Simulation summary

DFT (r2SCAN) gives La₂N₂S in C2/c, no. 15 a density of 5.86 g/cm³, an energy above competing phases of -45 meV/atom and a cohesive energy of 5.87 eV/atom.

r2SCAN+rVV10 gives β-KSiH3 in Pnma a density of 1.51 g/cm³, an energy above competing phases of 43 meV/atom and a cohesive energy of 2.75 eV/atom.

DFT (r2SCAN) gives TaLiTeO₆ in R3, no. 146 a density of 6.71 g/cm³, an energy above competing phases of -18 meV/atom and a cohesive energy of 5.29 eV/atom.

DFT (r2SCAN) gives TiTa3 in Immm a density of 13.76 g/cm³, an energy above competing phases of 66 meV/atom, a cohesive energy of 7.08 eV/atom and a states at Fermi level of 1.47 per eV per atom.

r2SCAN+rVV10 predicts that ZrMgLa₂O₆ in P2₁/c, no. 14 has a density of 6.19 g/cm³, an energy above competing phases of -4 meV/atom and a cohesive energy of 7.00 eV/atom.

r2SCAN+rVV10 predicts that copper zinc silicon selenide in Pmn2₁, no. 31 has a density of 5.34 g/cm³, an energy above competing phases of 2 meV/atom and a cohesive energy of 3.67 eV/atom. In the lab, it shows a density of 5.22 g/cm³ (orthorhombic, experimental density).

DFT (r2SCAN) predicts that low-temperature Al₁₁Mn₄ has a density of 4.02 g/cm³, an energy above competing phases of 9 meV/atom, a cohesive energy of 3.72 eV/atom and a states at Fermi level of 0.30 per eV per atom.

DFT (r2SCAN) gives Pt₈LaAs₂ in C2/m, no. 12 a density of 16.12 g/cm³, a cohesive energy of 5.57 eV/atom and a states at Fermi level of 0.43 per eV per atom.

r2SCAN+rVV10 predicts that In₉Cu₄La₁₁ in Cmmm, no. 65 has a density of 7.14 g/cm³, an energy above competing phases of 8 meV/atom, a cohesive energy of 4.15 eV/atom and a states at Fermi level of 0.68 per eV per atom.

DFT (r2SCAN) predicts that ZnGdGe in P6₃/mmc, no. 194 has a density of 7.93 g/cm³, an energy above competing phases of -69 meV/atom, a cohesive energy of 3.86 eV/atom and a states at Fermi level of 0.16 per eV per atom.

DFT (r2SCAN) gives rhombohedral K2Sn2O3 in R-3m a density of 4.05 g/cm³, an energy above competing phases of 5 meV/atom and a cohesive energy of 3.98 eV/atom. In the lab, it shows a density of 3.98 g/cm³ (rhombohedral).

DFT (r2SCAN) predicts that Zn₃Zr₃N in Fd-3m, no. 227 has a density of 7.29 g/cm³, an energy above competing phases of -23 meV/atom, a cohesive energy of 4.60 eV/atom and a states at Fermi level of 0.54 per eV per atom.